DFT results

- gas-phase silylation reaction MoF5 + Si2H6 → Mo(SiH3)F4 + SiH3F: transition-state theory with Eckart tunneling on ωB97M-V//ωB97X-D3(BJ) (remark: not checked against measurements; part of the path wasn't followed, so the barrier may be higher) high-pressure-limit log₁₀(reaction efficiency per collision) at 100 °C -10.4, high-pressure-limit log₁₀(reaction efficiency per collision) at 200 °C -9.5, high-pressure-limit log₁₀(reaction efficiency per collision) at 300 °C -8.8, high-pressure-limit log₁₀(reaction efficiency per collision) at 400 °C -8.3
- baddeleyite-type hafnium oxide, hydrogen at an interstitial site complexed with nitrogen at an interstitial site, M_tot = 0 μ_B at q = +2, M_tot = 1 μ_B at q = +1, metastable state at q = +2: HISS (remark: one charge is never the lowest (negative U); from an extrapolated curve; such values missed their lab check) E(q = +1, R_eq of q = +2) − E(q = +1, R_eq of q = +1) 5.69 eV
- wurtzite AlN co-doped with Ca (16.7% of cation sites) and Hf (16.7% of cation sites), fully relaxed, single Al32Ca8Hf8N48 SQS, single domain: HSE06 (remark: not checked against measurements) piezoelectric tensor component e33 1.58 C/m2, piezoelectric tensor component e31 -0.79 C/m2, piezoelectric tensor component e15 -0.31 C/m2, clamped-film piezoelectric coefficient e31,f -1.60 C/m2
- hydrolytic cleavage of the silicon–oxygen bond of the SiO2 model compound SiF3-OSi(OH)F2 by H3O⁺ in aqueous acid, explicit solvation by 3 further H2O, 1 mol dm⁻³ etchant, by an associative mechanism: B3LYP-D4/C-PCM (remark: this method missed its lab check; probably too high, as the hydronium must stay beside the bond) ΔG at 25 °C from the lower to the upper of the two points defining the ωB97M-V barrier 66.4 kJ mol⁻¹
- *Si2H6 → *SiH3SiH2 + *H on Ru(0001) predosed with oxygen to 11.8 atoms nm⁻², A = 1.02 nm²: r²SCAN+rVV10//rev-vdW-DF2 (remark: not checked against measurements; it may split as it lands) ΔE_rxn (species adsorbed separately) -0.86 eV
- amorphous In-Ga-Zn oxide (In:Ga:Zn = 2:2:1), Ga atom (bonded to 5 O; 3.76 Å from the defect) at interstitial H (charge -1; as H on metal; nearest metals Ga at 1.5 Å, Ga at 2.5 Å, In at 2.6 Å, In at 3.0 Å and In at 3.1 Å): r2SCAN (remark: such values missed their lab check; a learned potential made the glass; usually not the lowest form at this charge; includes a lasting rearrangement of the glass) NQCC C_Q for Ga-71 -20.8 MHz, electric-field-gradient (EFG) asymmetry η 0.25
- [GaCl(H2O)5]2+ cation in aqueous media, six-coordinate octahedral, total spin 0: B3LYP-D4/C-PCM with 12 explicit outer waters mean Ga–Cl bond distance 2.284 angstrom, average Ga–OH₂ bond length 2.033 angstrom, number of hydrogen bonds donated to outer-sphere water molecules 9, number of H-bonds accepted by the solute from the outer waters 1
- the reaction CF2* → CF* + F* on W(110): RPBE//rev-vdW-DF2 (remark: no saddle, as the path falls straight to the products; the top lies below the separated reactants or products) top of the proposed energy profile, referenced to the adsorbed reactant -0.11 eV